{"compound": "trigonal TiHf2C3", "space_group": "P-3m1, trigonal", "method": "DFT-PBEsol", "mean atomic volume [Å^3/atom]": 11.5}
{"compound": "δ-TiH2", "method": "DFT-PBE", "DOS within ~0.2 eV of EF [states/eV per atom]": 0.587, "Fermi velocity averaged over the Fermi surface [10⁵ m/s]": 1.920}
{"compound": "rhombohedral TiSiC2", "space_group": "R3m, rhombohedral", "method": "DFT-PBE", "DOS within ~0.2 eV of EF [states/eV per atom]": 0.255, "Fermi velocity averaged over the Fermi surface [10⁵ m/s]": 1.799}
{"compound": "tetragonal Al2CuRu", "space_group": "P4/mmm, tetragonal", "method": "PW91", "DOS within ~0.2 eV of EF [states/eV per atom]": 0.308, "Fermi velocity averaged over the Fermi surface [10⁵ m/s]": 6.463}